Simulation summary

In₂B₄PSb₅ [P3m1, #156] (biaxial ε_∥ = +1.5%, (0001) plane) was studied in HSE, where its mean density of states in a window of roughly ±0.4 eV centred on E_F equals 0.267 states/eV per atom. Ti₃V₃MoCo [Fmmm, #69] was studied in HSE, where its mean density of states in a window of roughly ±0.4 eV centred on E_F equals 0.814 states/eV per atom. Within r²SCAN, Zr5Ge3 [P63/mcm] (+1% biaxial strain in the (0001) plane) is found to have a mean density of states in a window of roughly ±0.4 eV centred on E_F of 0.489 states/eV per atom, a ΔE vs. the undeformed cell of 3.838 meV/atom and a mean in-plane stress σ_∥ (positive = tensile) of 3.124 GPa. Within GGA-PBEsol, VTi₃S₄Te₄ [P3m1, #156] is found to have a mean density of states in a window of roughly ±0.4 eV centred on E_F of 0.585 states/eV per atom, a DOS spin polarization near E_F of 4.27 % and a largest local magnetic moment (spin contribution) of 0.755 Bohr magnetons. In₉SnBi₂ [P4/mmm, #123] was studied in MGGAC (remark: doubtful: the k-mesh, or the interpolation on it, may be too coarse), where its mean density of states in a window of roughly ±0.4 eV centred on E_F equals 0.497 states/eV per atom. Within BEEF-vdW, Hf₃TiTa₄Si₄ [Amm2, #38] is found to have a mean density of states in a window of roughly ±0.4 eV centred on E_F of 0.514 states/eV per atom. C₅H₆N₂Se₄ [P-1, #2] (P = 6 GPa) was studied in HSE06+D3(BJ), where its mean density of states in a window of roughly ±0.4 eV centred on E_F equals 0.048 states/eV per atom. Within LDA, Pd₃TaTeSe₇ [Pm, #6] (ε_[001] = -1.2%, uniaxial) is found to have a mean density of states in a window of roughly ±0.4 eV centred on E_F of 0.437 states/eV per atom. UB2C [R-3m] was studied in HSE, where its mean density of states in a window of roughly ±0.4 eV centred on E_F equals 0.201 states/eV per atom, its DOS spin polarization near E_F equals 19.18 % and its largest local magnetic moment (spin contribution) equals 1.787 Bohr magnetons. La₄AgSe₇ [C2/m, #12] was studied in BEEF-vdW, where its mean density of states in a window of roughly ±0.4 eV centred on E_F equals 0.088 states/eV per atom. NbMo₃Se₆Te₂ [P3m1, #156] was studied in LDA, where its mean density of states in a window of roughly ±0.4 eV centred on E_F equals 0.291 states/eV per atom. Within r2SCAN+D3(BJ), C10H6As4O4 [Fmmm] (+2.4% biaxial strain in the (001) plane) is found to have a mean density of states in a window of roughly ±0.4 eV centred on E_F of 0.050 states/eV per atom. Y4RuNi3 [I4/mmm] (I4/mmm order with 42% unlike pairs) was studied in GGA-PBEsol, where its mean density of states in a window of roughly ±0.4 eV centred on E_F equals 0.620 states/eV per atom and its total energy with respect to the P4/mmm-ordered phase equals 11.39 meV/atom. Zr₄Ta₄TeSe₃ [I4mm, #107] was studied in HSEsol, where its mean density of states in a window of roughly ±0.4 eV centred on E_F equals 0.471 states/eV per atom. Within GGA-PBEsol, Nb₅B₆ [Cmmm, #65] (ε_[010] = +1.5%, uniaxial) is found to have a mean density of states in a window of roughly ±0.4 eV centred on E_F of 0.294 states/eV per atom, a ΔE vs. the undeformed cell of 3.491 meV/atom and a uniaxial stress (tension positive) of 7.075 GPa. Within r²SCAN, VCoGe [Pnma, #62] (+2% biaxial strain in (100), no Poisson relaxation) is found to have a mean density of states in a window of roughly ±0.4 eV centred on E_F of 0.872 states/eV per atom and a mean in-plane stress σ_∥ (positive = tensile) of 9.014 GPa. spinel MgTi₂O₄ (ε_[111] = -1.2%, uniaxial) was studied in BEEF-vdW, where its mean density of states in a window of roughly ±0.4 eV centred on E_F equals 0.622 states/eV per atom. Mn₇Ga₂O₆ [C2/m, #12] was studied in HSE, where its mean density of states in a window of roughly ±0.4 eV centred on E_F equals 0.134 states/eV per atom, its DOS spin polarization near E_F equals 55.18 % and its largest local magnetic moment (spin contribution) equals 4.280 Bohr magnetons. TaCu6Al5 [Cmmm] (+2.4% biaxial strain in the (001) plane) was studied in r2SCAN+SOC, where its mean density of states in a window of roughly ±0.4 eV centred on E_F equals 0.377 states/eV per atom, its ΔE vs. the undeformed cell equals 3.124 meV/atom and its mean in-plane stress σ_∥ (positive = tensile) equals 1.343 GPa. MnCu₁₄Ge [P4/mmm, #123] was studied in r²SCAN, where its mean density of states in a window of roughly ±0.4 eV centred on E_F equals 0.314 states/eV per atom, its DOS spin polarization near E_F equals -4.27 %, its polycrystalline shear modulus in the Voigt-Reuss-Hill approximation equals 46.83 GPa, its Young's modulus (Voigt–Reuss–Hill average) equals 127.4 GPa, its C11 equals 231.5 GPa and its C12 equals 85.38 GPa. MgSc5Ni3Ag3 [Imm2] was studied in GGA-PBEsol, where its mean density of states in a window of roughly ±0.4 eV centred on E_F equals 0.685 states/eV per atom. Within GGA-PBEsol, CuInSbSe4 [Imma] is found to have a mean density of states in a window of roughly ±0.4 eV centred on E_F of 0.383 states/eV per atom, a polycrystalline shear modulus in the Voigt-Reuss-Hill approximation of 19.76 GPa, a Young's modulus (Voigt–Reuss–Hill average) of 53.88 GPa, a Poisson's ratio ν_H in the Hill approximation of 0.364, a v_L (polycrystal) of 3.899 km s⁻¹ and a speed of sound (shear waves, polycrystal) of 1.804 km s⁻¹. Within GGA-PBEsol, Fe₁₃Ga₃ [Amm2, #38] (P = 10 GPa) is found to have a mean density of states in a window of roughly ±0.4 eV centred on E_F of 0.943 states/eV per atom, a DOS spin polarization near E_F of -11.17 % and a largest local magnetic moment (spin contribution) of 2.259 Bohr magnetons. TiSn₂Te₆ [R-3, #148] (ordered, space group R-3, 33% unlike pairs) was studied in r2SCAN+D3(BJ), where its mean density of states in a window of roughly ±0.4 eV centred on E_F equals 0.459 states/eV per atom and its energy per atom referenced to the R-3-ordered phase with 67% unlike pairs equals -11.95 meV/atom.